Calculated properties

* Pb2Hg2SeTe3 (P-4m2, tetragonal): WC (remark: doubtful) electron band mass 0.92 mₑ